{"formula": "adsorbed W monomer on Mo(110) with a quarter monolayer of W alloyed into the top layer", "xc": "transition-state theory on r²SCAN+rVV10", "remark": "not checked against measurements; the added element's arrangement is assumed", "hopping rate per path in the easiest direction at 25 °C [s⁻¹]": 0.064, "hopping rate per path in the easiest direction at 100 °C [s⁻¹]": 31, "hopping rate per path in the easiest direction at 250 °C [s⁻¹]": 36000, "hopping rate per path in the easiest direction at 400 °C [s⁻¹]": 1.8e+06}
{"formula": "gaseous [(LiBr)2]⁻", "case": "doublet, rearranged, anion of: lithium bromide dimer", "xc": "ωB97X-D3(BJ)", "Li–Li separation [Å]": 3.897, "smallest Li–Br separation [Å]": 2.266}
{"formula": "vacancy-compensated Y-doped Pca2₁ ZrO2, Y on 6.25% of cation sites and vacancies on 1.56% of O sites", "case": "stress-free, one Zr30Y2O63 SQS, homogeneous ferroelectric reversal, oxygen shifting across the cation planes via the Pbcm phase", "xc": "r²SCAN+rVV10", "remark": "not checked against measurements", "activation barrier for ferroelectric switching [meV per formula unit]": 132.9, "energy of the switched state referenced to the as-built state, dopants staying on the same sites [meV per formula unit]": 2.5, "c-axis spontaneous polarization, half the polarization change on switching [μC/cm²]": 66.6}
{"formula": "aqueous half-reaction [Ru(C2H8N2)(H2O)4]³⁺ + e⁻ ⇌ [Ru(C2H8N2)(H2O)4]²⁺", "case": "ligand, in any protonation state: ethylenediamine", "xc": "LC-ωPBE-D3(BJ)/SMD//B3LYP-D4 with no outer waters and a literature proton hydration energy", "remark": "the same calculation in ωB97M-V/SMD missed its lab check; the method's mean absolute error on like measurements is 0.44 V", "standard electrode potential vs SHE [V]": 0.44}
{"formula": "vacancy-compensated Ca-doped Pca2₁ HfO2, Ca on 3.12% of cation sites and vacancies on 1.56% of O sites", "case": "Hf31CaO63 SQS supercell, one configuration, matched to the polar phase's (111) plane at +2% biaxial strain, own lowest-energy orientation", "xc": "HSE06 on r²SCAN+rVV10 geometries", "remark": "not checked against measurements", "ΔE relative to the polar Pca2_1 film [meV per formula unit]": 0.0}
{"formula": "Ni3Si (trinickel silicide)", "sg": "Pm-3m, cubic", "case": "N_{i} migration, N surrounded by 1 Si and 3 Ni at the rate-determining saddle point for three-dimensional diffusion", "xc": "DFT-r2SCAN", "Bader charge on N [e]": -1.44, "nitrogen atomic volume V from Bader partitioning [Å3]": 8.6}
{"formula": "dissociative (e,2e) reaction of gas-phase IrF(CO)2 leading to neutral Ir(CO)2 and the F⁺ ion", "xc": "r²SCAN-D4//ωB97X-D3(BJ)", "remark": "not checked against measurements", "thermochemical reaction threshold ΔE(0 K) [eV]": 22.51}
{"formula": "α-quartz SiO2(0001) with a geminal silanol surface concentration of 9.7 × 10¹⁴ cm⁻²", "case": "C atom (in C8H26N4Sn; bonded to 3 H and N; one of 8 alike) of reacted Sn(NMe2)4 (turned into C8H26N4Sn (with H2 from the slab, on O)), at a coverage of 0.70/nm²", "xc": "r²SCAN+rVV10", "remark": "other products may be lower", "length of the C–H bond [Å]": 1.09, "length of the C–N bond [Å]": 1.48, "z coordinate relative to the highest non-hydrogen atom of the slab without adsorbate [Å]": 1.9}
{"formula": "Ta2O5 with an amorphous structure", "case": "reaction Ta-O + NH3 → Ta-NH2 + H-O of one molecule with one Ta-O bond, attack on the Ta of an TaO6 unit at one 2.04 Å bond chosen for a low saddle point, leaving O shared by 2 Ta with a bridging angle of 159°", "xc": "rev-vdW-DF2 on r²SCAN+rVV10 geometries", "remark": "barely checked against measurements; a learned potential made the glass; other bonds change too; probably about 0.2 eV too low, to judge by coupled cluster on molecules; the search is unsure in glasses with a metal; the attacked bond doesn't fully break; a higher saddle may lie on the way", "ΔE‡ relative to the molecule's lowest minimum beside the bond [eV]": 0.68}
{"formula": "the reaction MoBr4* + SiCl3* → MoBr3* + SiBrCl3* on Si-terminated Mo3Si(110)", "xc": "r²SCAN+rVV10//rev-vdW-DF2", "remark": "this method puts whole depositions too far uphill; an adsorbed state has a lower form, perhaps behind a barrier", "ΔE_rxn (species adsorbed separately) [eV]": 0.64}
{"formula": "amorphous HfO2 surface bearing 6.7 OH groups per nm²", "case": "reaction O-H* + HfI4 → O-HfI3* + HI at a full inhibitor layer of butanethiol (bound by BuSH + OH* → C4H9S* + H2O; 3.3 per nm²), less one molecule per cell,, cell footprint 1.19 nm²", "xc": "ωB97M-V//r²SCAN+rVV10", "remark": "not checked against measurements; one patch of a glass that a learned potential made", "reaction energy before product desorption, relative to the separated reactants [eV]": -1.18}
{"formula": "cubic indium oxide", "case": "point defect Mg_{In}, charge +1, spin 1, on the In site with 6 O at a mean 2.19 Å, about C1 symmetry, nucleus: In with 5 O at 2.09 to 2.20 Å, 3.7 Å from the atom with the most spin", "xc": "r²SCAN on HSE06 geometries", "remark": "a lower, rearranged state exists", "indium-115 quadrupole coupling constant eQV_zz/h [MHz]": -112, "local spin population from Voronoi analysis [electrons]": -0.004}
{"formula": "MgO", "sg": "Fm-3m", "case": "Zr on Mg's site, charge +2, no free-carrier scattering", "xc": "PBEsol (partly with r²SCAN force constants) + T-matrix and Boltzmann transport", "remark": "the same calculation in r2SCAN missed its lab check on dopants that give free carriers; the defect's scattering is probably a little low", "lattice heat conductivity for 1 × 10¹⁷ defects per cubic centimetre at 300 K [W/m-K]": 54.2, "lattice component of the thermal conductivity at 300 K with 1 × 10¹⁸ defects per cm³ [W/m-K]": 53.9, "lattice thermal conductivity (LTC) with 1 × 10^19 defects/cm^3 at T = 300 K [W/m-K]": 51.6, "κ_L at 300 K with 1 × 10²⁰ defects/cm³ [W/m-K]": 39.1, "lattice thermal conductivity at 300 K for a defect concentration of 1 × 10²¹ cm⁻³ [W/m-K]": 18.5}
{"formula": "one H2 molecule on free-standing monolayer 1H-MoS2 with one S vacancy in the upper face", "xc": "r²SCAN+rVV10", "remark": "r2SCAN+rVV10 missed its lab check on the few such cases measured; the molecule can also react with the sheet", "adsorption energy (in its physisorption well on the upper side, negative if bound) [eV]": -0.066}
{"formula": "Ru growth on Ru(0001) by thermal ALD with alternating pulses of Ru(DMPD)2 and HCHO", "case": "doses: 10 Pa for 2 s then 100 Pa for 10 s, with 5 s purges, dmpd: 2,4-dimethylpentadienyl", "xc": "a mean-field microkinetic model on rev-vdW-DF2 (worse than guessing on published processes)", "remark": "this model missed its lab check; the model has no sink for the precursor's carbon, so any that stays limits growth; no growth of Ru, with solid C favoured; that may be false, as this functional puts deposition too far uphill", "net Ru deposition per ALD cycle at 100 °C [atoms/nm²]": 0.00, "net Ru deposition per ALD cycle at 300 °C [atoms/nm²]": 0.042, "net Ru deposition per ALD cycle at 400 °C [atoms/nm²]": 0.00}
{"formula": "clean Pt(111) surface", "case": "removal of one surface atom as Pt(g), simulation cell with a 0.80 nm² cross-section parallel to the surface", "xc": "RPBE//r²SCAN+rVV10", "remark": "not checked against measurements; an upper bound; r2SCAN+rVV10's magnetism here may be an artefact", "lowest removal energy found among the sites, with any ligands supplied by the surface [eV]": 5.82}
{"formula": "wurtzite CoO(0001) with 5.7 bridging OH per nm² (a model of cobalt's native oxide)", "case": "reaction HfCl4 → HfCl3* + Cl* at a full inhibitor layer of acetylacetone (enol) (bound by Hacac + OH* → C5H7O2* + H2O; 2.8 per nm²), 1.40 nm² cell", "xc": "rev-vdW-DF2//r²SCAN+rVV10", "remark": "not checked against measurements; other bonds change too; this method nearly closes the oxide's gap", "reaction energy before product desorption, relative to the separated reactants [eV]": -2.23}
{"formula": "LaNi2B2C (lanthanum nickel borocarbide)", "sg": "I4/mmm, tetragonal", "case": "crystal structure from r2SCAN", "xc": "HSE06 + Boltzmann transport with a constant relaxation time", "remark": "the same calculation in r2SCAN missed its lab check on Hall coefficients for a constant mean free path; a component's sign depends on the scattering that is assumed", "low-field ordinary Hall constant at 295 K for a field applied along the a direction (positive if hole-like) [×10⁻¹⁰ m³/C]": -0.667, "295 K low-field ordinary Hall coefficient (B along c, electrons negative, holes positive) [×10⁻¹⁰ m³/C]": -0.320, "295 K ordinary Hall coeff. (low field, avg. over directions, − for electrons, + for holes) [×10⁻¹⁰ m³/C]": -0.552}
{"formula": "gas-phase dissociative ionization e⁻ + AsH2(NEtMe) → AsH2⁺ + NEtMe + 2 e⁻", "xc": "B2GP-PLYP-D3(BJ)//ωB97X-D3(BJ)", "remark": "not checked against measurements", "thermochemical reaction threshold ΔE(0 K) [eV]": 11.59}
{"formula": "antiparallel SnSe2/GaSe heterobilayer with AbbA CbA stacking (SnSe2 on top)", "case": "registry given bottom first, anions in caps, strained to a shared lattice constant a", "xc": "DFT (LDA)", "remark": "not checked against measurements", "VBM energy with the top-side vacuum level set to zero [eV]": -5.815, "CBM energy referenced to the top-surface vacuum level [eV]": -5.364}
{"formula": "O interstitial close to the Si(110)/SiO2 interface", "case": "0.3 Å into the Si from interface 1, bonded to 3 Si at charge +2, bonded to 2 Si at charge 0, Fermi level at the VBM of Si, against O2 molecules", "xc": "HISS", "remark": "one site in one model; its depth differs with its charge; not checked against measurements", "ΔE_f, charge state +2 [eV]": -3.14, "ΔE_f, charge state +1 [eV]": -2.90}
{"formula": "SF2Cl + F channel of gas-phase SF3Cl dissociation", "xc": "PBE0-D3(BJ)//ωB97X-D3(BJ)", "remark": "not checked against measurements", "0 K bond dissociation energy [eV]": 3.59}
{"formula": "ferroelectric lithium niobate", "sg": "R3c, rhombohedral", "case": "point defect Na_{Nb}", "xc": "DFT-HSE06", "remark": "this charge state isn't settled", "closest sodium–oxygen distance, charge state +4 [Å]": 2.14, "displacement of Na from the lattice site in charge state +4 [Å]": 1.16, "closest sodium–oxygen distance, charge state +3 [Å]": 2.09, "displacement of Na from the lattice site in charge state +3 [Å]": 0.79, "closest sodium–oxygen distance, charge state +1 [Å]": 2.06, "displacement of Na from the lattice site in charge state +1 [Å]": 0.62}
{"formula": "pair of neutral Ti and Tc atoms in vacuum", "case": "lowest-energy spin-unrestricted solution found", "xc": "scalar-relativistic r²SCAN", "net number of unpaired electrons at 1.2 Å": 1, "net number of unpaired electrons at 1.3 Å": 1, "net number of unpaired electrons at 1.4 Å": 1, "net number of unpaired electrons at 1.5 Å": 1, "net number of unpaired electrons at 1.6 Å": 1}
{"formula": "the gas-phase dissociation MoH2F⁺ (rearranged) → MoH2⁺ (rearranged) + F", "xc": "ωB97M-V//ωB97X-D3(BJ)", "remark": "not checked against measurements", "dissociation energy at 0 K [eV]": 4.10}
{"formula": "Fe", "sg": "Im-3m", "case": "cleavage on the (100) plane, cut between atomic planes 1.39 Å apart", "xc": "r²SCAN on rescaled PBEsol geometries", "remark": "not checked against measurements", "relaxed cleavage energy (sum over both faces, 1×1 cell) [J m-2]": 4.76, "unrelaxed cleavage energy (total for both faces) [J m-2]": 4.79, "σ_max of the rigid traction–separation curve (estimated at the PBEsol peak position) [GPa]": 32.8}
{"formula": "α-Al2O3", "sg": "R-3c", "case": "interstitial O, net spin 1 μB at charge -1 and 0 μB at charge -2", "xc": "DD-r²SCAN + one-dimensional multiphonon theory with HSE06 coupling", "remark": "one charge is never the lowest (negative U); from an extrapolated curve; other routes probably dominate; depends on where the coupling is taken; such values missed their lab check badly, and real capture can be far faster", "σ_p(T = 300 K) for direct multiphonon capture of a hole at a defect of charge -2 [cm²]": 4.5e-17}
{"formula": "1L-SnS2 on polar 1L-Ga2Se3 (α-In2Se3 type)", "case": "(1×1)/(1×1) heterostructure, polar layer lattice-matched by strain, upon switching its polarization from away from to toward SnS2", "xc": "HSE06-D3(BJ) on r²SCAN+rVV10 geometries", "remark": "not checked against measurements; rough, as the gap is nearly or fully closed", "change in total energy per unit area [meV/Å^2]": 1.03}
{"formula": "Si(111), with one F on each top Si atom", "case": "etch step (*Si)SiF3 + HF(g) → *SiH + SiF4(g) (HF breaking the last Si-Si back bond; once the site has reacted with 2 F2), 1.15 nm² cell", "xc": "transition-state theory on rev-vdW-DF2//r²SCAN+rVV10", "remark": "r2SCAN+rVV10 missed its lab check on barriers; a lower path may exist; an adsorbed atom starts beneath the surface", "log10 of the rate of passing over the activation barrier in s⁻¹ per available site, gas reactant at 1 Torr, 25 °C": -19.0, "log10 of the rate of passing over the activation barrier in s⁻¹ per available site, gas reactant at 1 Torr, 250 °C": -9.7, "log10 of the rate of passing over the activation barrier in s⁻¹ per available site, gas reactant at 1 Torr, 600 °C": -4.7, "log10 k (k in s⁻¹) at 25 °C, starting from the adsorbed state": -11.2}
{"formula": "a-InZnO (In:Zn = 1:1)", "case": "O atom (bonded to 2 In and 2 Zn; 2.79 Å from the defect) at interstitial H (charge -1; as H on metal; nearest metals Zn at 1.6 Å, Zn at 1.8 Å, In at 2.6 Å, In at 2.8 Å and Zn at 3.2 Å)", "xc": "LAK on r²SCAN geometries", "remark": "such values missed their lab check; a learned potential made the glass; usually not the lowest form at this charge; includes a lasting rearrangement of the glass", "¹⁷O quadrupole coupling constant (C_Q) [MHz]": 2.61}
{"formula": "substrate-free (-201) film of beta-Ga2O3 (C2/m) made up of 6 cationic layers", "case": "indexed using lattice parameters 12.2, 3.0 and 5.8 Å, 2×1 simulation cell, 1 H2O per 45 Å² added to each of the two surfaces", "xc": "PBEsol on r²SCAN+rVV10 geometries", "remark": "the same calculation in r2SCAN+rVV10 missed its lab check", "E_surf (mean of both faces, relative to the crystal and free H2O at 0 K) [J m-2]": 0.44, "integral adsorption energy per H2O, starting from the uncovered film (negative for exothermic uptake) [eV]": -1.337}
{"formula": "the reactant complex of the gas-phase protolysis Ir(acac)(cod) + N2H4 → Ir(NH2NH)(cod) + Hacac", "case": "singlet; Hacac: acetylacetone (enol), acac: acetylacetonate, cod: 1,5-cyclooctadiene", "xc": "r²SCAN-D4//ωB97X-D3(BJ)", "remark": "not checked against measurements", "ΔH(298 K) relative to separated reactants [kJ mol⁻¹]": -19.9}